Calculated properties

formula & symmetry & case & functional & remark & result \\
\hline
adsorbed O$_{2}$ on a bare monoclinic ZrO$_{2}$ (001) surface & - & molecular adsorption, coverage 0.93 nm⁻² & r2SCAN+rVV10 & the surface is metastable, as it has a lower form & shortest O_ads–Zr_surf bond distance 2.63 Å; largest O-O bond length change upon adsorption -0.001 Å \\
zinc-blende ZnSe & F$\bar{4}$3m, no. 216 & indium dopant on a zinc site, defect charge of +1 & HSE & - & direction-independent on-site spring constant k of indium 9.4 eV/Å² \\
uncoated TiC(100) substrate & - & ordered monolayer of the carboxylic acid C13H26O2 (R-COOH → RCOO* + ½ H2, R = dodecyl), 4.29 × 10¹⁴ molecules/cm², 2 per cell & rev-vdW-DF2 & not checked against measurements & energy change per molecule on reaction of the gas with the uncoated surface (negative if energy is released) -1.98 eV; monolayer formation energy per unit area from the uncoated surface and the gas (negative if favourable) -8.5 eV/nm²; substrate work function before coating 4.71 eV \\
SiO$_{2}$-on-silicon system with (110) substrate orientation & - & added Sb atom (bonded to 2 O at 1.94 to 1.95 Å and 1 Si at 2.62 Å; 1.7 Å into the amorphous SiO2 from the interface) at a Si dangling bond (backed by two O and one Si) with Sb in place of the Si (charge 0; 1.7 Å into the amorphous SiO2 from the interface) in a stack & HSE06 ΔSCF & atoms' shifts narrowly missed their lab check; one small model of the interface & difference of the Sb 3d binding energy from that of gaseous SbH3 (the solid's counted from the valence band maximum of Si, and the gas's from the vacuum level) -6.44 eV \\
reaction Ru(Me-amd)2(CO)2* → Ru(CH3NC(CH3)NCH2)(Me-amd)(CO)2* + H* on Ru(0001) precovered with 12.6 Si per nm² & - & 1.59 nm² cell, Me-amd: N,N'-dimethylacetamidinate & RPBE//rev-vdW-DF2 & the surface itself rearranges; the layer rearranges into a higher form than its reference, and a lower one may exist; an adsorbed state may be short-lived; the layer has a lower arrangement that the search missed; the search may have missed a lower arrangement of the layer & reverse activation barrier from the separately adsorbed products 0.88 eV \\
gas-phase reaction of Sc(N(CH$_{3}$)$_{2}$)3 with CH$_{3}$ to form Sc(CH$_{3}$NCH$_{2}$)(N(CH$_{3}$)$_{2}$)2 and CH$_{4}$ & - & - & transition-state theory with Eckart tunneling on PW6B95-D3(BJ)//ωB97X-D3(BJ) & not checked against measurements & log10 k at 100 °C (high-pressure limit, k in cm³ molecule⁻¹ s⁻¹) -12.1; log10 k at 200 °C (high-pressure limit, k in cm³ molecule⁻¹ s⁻¹) -12.3; log10 k at 300 °C (high-pressure limit, k in cm³ molecule⁻¹ s⁻¹) -12.4; log10 k at 400 °C (high-pressure limit, k in cm³ molecule⁻¹ s⁻¹) -12.4 \\
gaseous YH(OiPr) & - & name: hydrido(isopropoxo)yttrium & ωB97M-V//ωB97X-D3(BJ) & not checked against measurements & EA_adiab 0.79 eV \\
protonolysis reaction MoOCl$_{3}$(g) + N$_{2}$H$_{4}$(g) → MoO(NH$_{2}$NH)Cl$_{2}$(g) + HCl(g) & - & - & transition-state theory with Eckart tunneling on PW6B95-D3(BJ)//ωB97X-D3(BJ) & the same calculation in ωB97M-V missed its lab check on rates; overstated, as the saddle lies below the reactants & log10 k at 100 °C (high-pressure limit, k in cm³ molecule⁻¹ s⁻¹) -12.9; log10 k at 200 °C (high-pressure limit, k in cm³ molecule⁻¹ s⁻¹) -13.4; log10 k at 300 °C (high-pressure limit, k in cm³ molecule⁻¹ s⁻¹) -13.8; log10 k at 400 °C (high-pressure limit, k in cm³ molecule⁻¹ s⁻¹) -14.0 \\
aqueous H$_{2}$SO$_{5}$ oxidation of the Si-C bond in a Si(OSiH$_{3}$)(OH)$_{2}$-CH$_{3}$ cluster representing low-k SiCOH & - & extra explicit H2O: 3, etchant: 1 M and preassociated, oxidation: multistep & r2SCAN-D4/SMD//B3LYP-D4 & this method missed its lab check & reactant-complex free energy at 25 °C, referenced to the free reactants 6.8 kJ/mol; Gibbs free energy of the first transition state (Si-O bond formation and H transfer) relative to the separated reactants at 25 °C 64.4 kJ/mol; ΔG of the adduct intermediate with respect to the separate reactants at 25 °C 68.5 kJ/mol; Gibbs energy of the second transition state relative to the separated reactants (C-O forms, Si-C breaks, O-O breaks and 2 H transfers, 25 °C) 94.7 kJ/mol; Gibbs free energy of the product complex relative to the separated reactants at 25 °C -325.6 kJ/mol \\
alpha-quartz SiO$_{2}$ & P3$_{2}$21, no. 154 & complex of a tin dopant on a silicon site and an oxygen-site vacancy, lowest formation energy configuration for each q & HSE & the supercell may bias an open shell's anisotropy; not checked against measurements & lowest principal elastic dipole moment at charge -1 and E$_{F}$ = E$_{v}$ (positive sign: defect expands the lattice) -3.3 eV; intermediate principal value of the force dipole tensor (elastic dipole, positive for dilation of the crystal) in the -1 charge state, E$_{F}$ at the valence band top 3.3 eV; maximum principal elastic dipole, charge -1, E$_{F}$ − E$_{VBM}$ = 0 (positive for expansion) 6.8 eV \\
bare W(110) slab & - & C atom (bonded to H and 2 C, and to W of the surface; C-C 1.47 to 1.49 Å, C-surface W 2.11 Å) of intact adsorbed Mo(C6H6)2, surface coverage 0.88 nm⁻² & r2SCAN ΔSCF on r2SCAN+rVV10 geometries & its lab check passed, but had no case like this; partly dissociated, with a bond stretched by over 18% & C 1s binding energy (referenced to the Fermi level, calibrated to one measured line) 283.95 eV \\
monolayer penta-PdS$_{2}$ (free-standing) containing F_S & - & - & r2SCAN+rVV10 & the carrier is lower when delocalised; such values missed their lab check & transition level ε(+/0) measured from the VBM -1.35 eV; transition level ε(+/0) measured down from the CBM 2.78 eV; (+1/0) charge transition level relative to the vacuum level -7.10 eV \\
bare 4H-SiC(11-20) & - & O atom (in CH3O; bonded to C, and to Si of the surface) of reacted MeOH (split into CH3O (on Si) and H (on C)), coverage 0.93 per nm² & HSE06 ΔSCF on r2SCAN+rVV10 geometries & other products may be lower & BE(O 1s) relative to E$_{vac}$ of the surface prior to adsorption (single-line experimental calibration) 536.57 eV \\
orthorhombic (Pca2_1) HfO$_{2}$(001) ferroelectric capacitor with W(110) electrodes at zero bias & - & 8 cation planes thick, bcc W strained to fit the film, abrupt single-domain model, polarization counted from cubic fluorite, with 1 O removed for each outermost cation at its top interface, polarized away from the top interface, planes counted from the interface that the polarization points away from & r2SCAN+rVV10 & not checked against measurements & mean QTAIM charge of the cations in cation plane 1 2.14 e; mean QTAIM charge of the cations in cation plane 2 2.65 e; mean QTAIM charge of the cations in cation plane 3 2.65 e; mean QTAIM charge of the cations in cation plane 4 2.65 e; mean QTAIM charge of the cations in cation plane 5 2.65 e; mean QTAIM charge of the cations in cation plane 6 2.66 e \\
clean amorphous InGaZnO$_{4}$ surface & - & reaction SiH(NMe2)3 → SiH(NMe2)2* + NMe2* (dissociative adsorption), 1.16 nm² surface cell & HSE06-D3(BJ)//r2SCAN+rVV10 & not checked against measurements; includes a rearrangement of the surface; one patch of a glass that a learned potential made & adsorption energy prior to reaction (negative values indicate binding) -2.81 eV \\
Ta4N3 & I4/mmm & Sn on N's site, vacancy-ordered rock-salt structure, the lowest of the inequivalent sites & optB86b-vdW on r2SCAN geometries & not checked against measurements & solution energy of Sn relative to bulk Sn and N$_{2}$ 10.35 eV \\
crystalline CuCl & F-43m & etch reaction CuCl(s) + H2O(g) → Cu(OH)(g) + HCl(g) & RPBE//r2SCAN+rVV10 & only r2SCAN+rVV10 has a lab check's verdict & net reaction energy per atom removed 2.52 eV \\
Ru-doped Σ3 (110) twist grain boundary of bcc Mo & - & occupying Mo lattice sites, 2.37 solutes per nm² & r2SCAN + Landauer transport & this method missed its lab check on pure metals' clean boundaries; may not be converged & excess specific resistance relative to the clean boundary 0.009 fΩ m²; specific resistance 0.769 fΩ m²; mean electron reflection probability 47.1 %; Landauer conductance per unit area 0.6123 ×10¹⁵ S/m² \\
first transition state in the aqueous cleavage of the Sn-O bond of Sn(OH)3-OGa(OH)2(H2O) (a cluster model of an oxide of In, Ga, Zn or Sn, such as IGZO or ITO) by HF with H3O⁺ & - & 3 further explicit waters, etchant at 1 mol/L, its parts already together, a path on which the metal first binds the new group; at this point: Sn-F forms & B3LYP-D4/C-PCM & - & imaginary-mode frequency ν$_{i}$ (magnitude) 75 1/cm; angle between the forming bond and the leaving-group bond 71 deg \\
diamond cubic Si & - & complex of substitutional gold and substitutional tellurium, charge 0, spin 1/2, about Cs symmetry, nucleus: Si with 3 Si at 2.32 Å and 1 Au at 2.35 Å, 2.35 Å from the atom with the most spin & PBEsol on HSE06 geometries & rough, as it's sensitive to the k-mesh; the isotropic part lacks core polarization & ²⁹Si Fermi contact term 10.6 MHz; axial spin-dipolar term b of the ²⁹Si A-tensor (A∥ = a$_{iso}$ + 2b) 0.07 MHz \\
ordered Hf$_{0.5}$Zr$_{0.5}$O$_{2}$ & Pc, no. 7 & chromium dopant on a hafnium site, M$_{tot}$ = 3 μ_B at q = -1, M$_{tot}$ = 4 μ_B at q = -2 & HSE & such values missed their lab check & E$_{rel}$ (q = -1, from the q = -2 geometry) 1.45 eV; Huang-Rhys parameter for charge state -1, from the relaxed geometry of charge state -2 30; effective vibrational energy ħΩ of the charge -1 state along the -1/-2 configuration coordinate 44 meV; E$_{rel}$ (q = -2, from the q = -1 geometry) 1.42 eV; Huang-Rhys parameter for charge state -2, from the relaxed geometry of charge state -1 36; effective vibrational energy ħΩ of the charge -2 state along the -1/-2 configuration coordinate 35 meV \\
tin-containing Σ = 5 (001) twist boundary in face-centred cubic Rh & - & number of solute atoms per unit GB area = 1.38 nm⁻² & r²SCAN & this method missed its lab check & segregation energy at the most stable site, relative to the most stable site in bulk Rh (negative = bound) -0.54 eV \\
α-Al$_{2}$O$_{3}$ & - & complex of a zirconium dopant on an aluminum site and hydrogen at an interstitial site, charge +1, spin 1/2, about C1 symmetry, nucleus: Zr with 1 H at 1.93 Å and 6 O at 1.99 to 2.14 Å, part of the defect, 1.93 Å from the atom with the most spin & r2SCAN on HSE06 geometries & this charge is never the stable one & e²qQ/h (⁹¹Zr) -4.75 MHz; atomic spin population (Voronoi partitioning) 0.112 electrons \\
Ca/W co-doped tetragonal HfO$_{2}$ (P42/nmc) with 6.25% Ca and 6.25% W on the cation sites & - & stress-free, Hf$_{28}$Ca$_{2}$W$_{2}$O$_{64}$ SQS supercell, one configuration & r2SCAN+rVV10 & the tetragonal cell is distorted, and is tetragonal only on average & effective CN of O 3.1; d$_{mean}$(O), bond length 2.103 Å \\